DFT results

At the PBEsol on HSE06 geometries level, a Si dangling bond (backed by two Si and one O) with added F (charge 0; 0.7 Å into the Si from the interface; nearest its centre are F at 0.8 Å, Si at 0.8 Å and O at 2.0 Å) in a stack of SiO2/Si(001) (remark: atoms' shifts narrowly missed their lab check; one small model of the interface) shows an initial-state O 1s binding energy shift due to the defect, for a single atom 3.8 Å from the defect centre of 0.00 eV, a mean initial-state Si 2p core-electron binding energy shift (ΔCEBE) induced by the defect on 2 atoms lying 3.9 Å from its centre of 0.02 eV, a mean initial-state Si 2p core-electron binding energy shift (ΔCEBE) induced by the defect on 2 atoms lying 4.0 Å from its centre of 0.01 eV, an initial-state O 1s binding energy shift due to the defect, for a single atom 4.1 Å from the defect centre of -0.08 eV, an initial-state Si 2p binding energy shift due to the defect, for a single atom 4.1 Å from the defect centre of -0.02 eV and an initial-state O 1s binding energy shift due to the defect, for a single atom 4.2 Å from the defect centre of -0.05 eV.